First-principles data

According to LAK ΔSCF on r2SCAN geometries, an O atom (neighbours Ga at 1.96 Å (which has 6 O), In at 2.10 Å (6 O), In at 2.14 Å (5 O); 2.59 Å from the defect) at interstitial H (charge -1; as H on metal; nearest metals In at 1.8 Å, In at 1.8 Å, Ga at 2.7 Å, Ga at 3.1 Å and In at 3.2 Å) in InGaZnO4 in the amorphous phase (remark: not checked against measurements; a learned potential made the glass; usually not the lowest form at this charge; without the cell's charged background, about 0.2 eV higher per unit of positive charge) has an EB(O 1s) − ⟨EB(O 1s, defect-free film)⟩ of -1.00 eV. At the r2SCAN molecular dynamics level, the recoil ejection of OH from the surface of α-quartz SiO2(0001) with 9.7 geminal silanols per nm² (kick along the outward normal to the group OH as a whole, which has 1 O-Si bond to the surface and whose O lies 0.01 Å below the highest atom, 1.44 nm² cell at 0 K, one trajectory after a recoil of 8.136 eV) shows an out-of-plane translational kinetic energy of the OH group at time 5.76 fs of 6.81 eV, an out-of-plane translational kinetic energy of the OH group at time 12.32 fs of 4.63 eV, an out-of-plane translational kinetic energy of the OH group at time 20.32 fs of 2.77 eV, an out-of-plane translational kinetic energy of the OH group at time 29.32 fs of 1.70 eV, an out-of-plane translational kinetic energy of the OH group at time 42.82 fs of 1.07 eV and an out-of-plane translational kinetic energy of the OH group at time 57.82 fs of 0.79 eV. According to r2SCAN+rVV10, an isolated slab with 12 metal-atom layers built from bulk ferroelectric Pca21 HfO2 in the (011) orientation (polar axis c, with 1 × (OH⁻ added on the positive face and H⁺ added on the negative face) per 37 Å² cell) (remark: not checked against measurements; sensitive to the arrangement of H; the k-mesh can miss a band edge) has an ionization energy at the positive polar face of 6.97 eV, an IP on the negative side of the polarization of 5.48 eV, an electron affinity (positive polarization face) of 3.06 eV, a P− surface electron affinity of 1.57 eV and a theoretical energy band gap (counting any surface states) of 3.91 eV. At the r2SCAN+rVV10 level, TiBr4 on clean Si(100)-p(2×2) with buckled dimers (coverage 0.85 per nm², intact) (remark: partly dissociated, with a bond stretched by over 18%; the gap nearly closes, so it's sensitive to the cell and method; at best metastable, as a reacted form is lower in r2SCAN+rVV10) shows a closest bonding distance of adsorbate Ti to surface Si of 2.59 Å, a closest bonding distance of adsorbate Br to surface Si of 2.34 Å and a largest adsorption-induced change in Br-Ti bond length of 0.474 Å.